formation of Mo((CH₃)₃CN)* and (CH₃)₃CN* from Mo((CH₃)₃CN)2* on the Mo(321) slab by r²SCAN+rVV10//rev-vdW-DF2 (remark: the same calculation in rev-vdW-DF2 missed its lab check) → forward barrier Ea,fwd, referenced to the adsorbed reactant 0.67 eV
gaseous ZnMe(NMe2)⁻, doublet, anion of: (dimethylamido)(methyl)zinc by ωB97X-D3(BJ) (remark: the ion is at best metastable) → Zn(center)–C(ligand) distance 2.032 Å, distance between Zn and N 1.924 Å, C-Zn-N bond angle 123 deg
silicon (Si), (Al_Si + Crᵢ) complex, charge +1, spin 2, about Cs symmetry, nucleus: Si with 3 Si at 2.35 to 2.37 Å, 1 Al at 2.55 Å and 1 Cr at 2.65 Å, 2.65 Å from the atom with the most spin, mean of 2 alike by HSE06 → net spin within the atom's Voronoi cell -0.011 electrons, net s-electron spin within the atom's projector augmented-wave sphere -0.004 electrons, p-orbital spin population in the atom's PAW sphere -0.015 electrons, d contribution to the site's PAW-sphere spin magnetisation 0.001 electrons
dehydrated surface of amorphous SiO₂ bearing strained, exposed Si centers and 1.4 free OH groups per square nanometer, reaction SiH4 → SiH3* + H*, supercell area 1.45 nm², p_gas = 10 Pa by transition-state theory on r²SCAN+rVV10 (remark: this method missed its lab check on sticking probabilities; one patch of a glass that a learned potential made; the product can fall back, so it assumes a further step that takes 1 s; the slab has a lower form; with estimated vibrations) → log10 of net reaction events per site per second at 150 °C, disregarding competing reactions -0.3, log10 of net reaction events per site per second at 250 °C, disregarding competing reactions 0.0, log10 of net reaction events per site per second at 350 °C, disregarding competing reactions -0.8, log10 of net reaction events per site per second at 450 °C, disregarding competing reactions -2.3
free-standing (110) slab of tetragonal (P42/nmc) ZrO₂ with 6 cation layers, indexed using lattice parameters 3.6, 3.6 and 5.2 Å, applied biaxial strain of +1.5%, nothing adsorbed, symmetry-restricted geometry by r²SCAN+rVV10 (remark: not checked against measurements; keeps its phase only while its symmetry is held) → avg. bond length of surface O (CN = 2) 2.06 Å, avg. Bader charge of surface O (CN = 2) -1.27 e, avg. bond length of surface O (CN = 4) 2.27 Å, avg. Bader charge of surface O (CN = 4) -1.35 e
the gas-phase dissociative electron attachment e⁻ + HfCl4(NCMe) → HfCl4⁻ + MeCN, NCMe: acetonitrile by B2GP-PLYP-D3(BJ)//ωB97X-D3(BJ) (remark: not checked against measurements) → 0 K thermochemical threshold energy -0.27 eV
gas-phase dissociative electron attachment e⁻ + GeH3(OtBu) → GeH2(OtBu) + H⁻ by r²SCAN-D4//ωB97X-D3(BJ) (remark: not checked against measurements) → 0 K thermochemical threshold energy 2.67 eV
cubic silver (Ag) [Fm-3m, #225], Os on Ag's site at the coherent twin boundary on (111) by r²SCAN → magnetic moment of Os far from the fault 0.87 μ_B
monoclinic HZO (HfZrO₄) [Pc, #7], Ga_Hf defect, polar orthorhombic phase, Hf and Zr in alternate (001) planes, charge 0, spin 1/2, about C1 symmetry, nucleus: Hf with 7 O at 2.03 to 2.28 Å, 4.7 Å from the atom with the most spin by HSE06 (remark: a lower, rearranged state exists; the isotropic part lacks core polarization) → ¹⁷⁷Hf HFC principal value Aii (lowest in magnitude) 1.65 MHz, principal component of A(¹⁷⁷Hf) with the second-largest magnitude 1.70 MHz, largest-magnitude principal value of the ¹⁷⁷Hf hyperfine tensor 4.20 MHz
planar-constrained hexagonal h-Al₀.₈₃Sc₀.₁₇N with 4.17% of the cations replaced by La, fully relaxed Al₃₈Sc₈La₂N₄₈ supercell, one special quasi-random structure by HSE06 on r²SCAN+rVV10 geometries (remark: not checked against measurements) → energy above the wurtzite phase 199.6 meV per formula unit
the aqueous equilibrium C6H15NO3 ⇌ C6H14NO3⁻ + H⁺, ligand, in any protonation state: triethanolamine by ωB97M-V/SMD//B3LYP-D4 with 12 explicit outer waters (remark: the method's mean absolute error on like measurements is 1.1 log units) → ionisation constant pKa at 25 °C 13.6, ΔrG° at 25 °C 77.5 kJ/mol
wurtzite Al₀.₈₃Sc₀.₁₇N alloyed with La at 8.33% of the cation sites, fully relaxed Al₃₆Sc₈La₄N₄₈ supercell, one special quasi-random structure by LDA → piezoelectrically stiffened longitudinal sound velocity along the c axis 8.57 km s⁻¹
HfSi2 [Cmcm], Hf vacancy by GGA-PBEsol (remark: the same calculation in r2SCAN missed its lab check on diffusion in compounds) → E_f,eff (300 °C, stoichiometric composition) 0.83 eV
amorphous 1:1:4 indium-gallium-zinc oxide, Ga atom (bonded to 4 O at 1.80 to 1.85 Å), pristine structure from quench run 1 by r²SCAN (remark: such values missed their lab check; a learned potential made the glass) → NQCC C_Q for Ga-71 -14.6 MHz, electric-field-gradient (EFG) asymmetry η 0.66
InGaZnO₄ (amorphous, quench rate = 3 K/ps), O atom (bonded to 1 In, 1 Ga and 2 Zn; to 1 Ga and 2 Zn without the defect; 3.95 Å from the defect) at an O vacancy holding one H (charge -1; as H on metal; the missing O was bonded to 3 Ga; nearest metals Ga at 1.9 Å, Ga at 2.4 Å, Ga at 2.5 Å, Ga at 2.7 Å and Zn at 3.4 Å) by r²SCAN (remark: not checked against measurements; a learned potential made the glass; it may ionize in a larger cell; metals trap two of the electrons, and in HSE06 such forms are almost never as stable as charge +1; without the cell's charged background, about 0.2 eV higher per unit of positive charge; with the core hole its sign may differ) → initial-state O 1s core-level shift (CLS) from the mean O binding energy in the defect-free film -0.45 eV, ΔEB(O 1s, initial state) with respect to the same site in the defect-free cell -0.18 eV
shorted metal-ferroelectric-metal structure of Pca2_1 Hf₀.₅Zr₀.₅O₂(111) with Ru(0001) as top and bottom electrodes, 6 cation planes thick, ordered alloy, hcp Ru strained to fit the film, abrupt single-domain model, polarization counted from cubic fluorite, with W in place of all the outermost cations and 1 O added for each outermost cation at its top interface, polarized away from the top interface by TASK on r²SCAN+rVV10 geometries (remark: the same calculation in HSE06 missed its lab check; the film became distorted at an interface) → electron barrier Φe at the interface with negative bound polarization charge 2.20 eV, electron injection barrier at the electrode to which the polarization points 2.37 eV, hole barrier Φh at the interface with negative bound polarization charge 3.05 eV, hole barrier height for polarization directed toward the interface 2.89 eV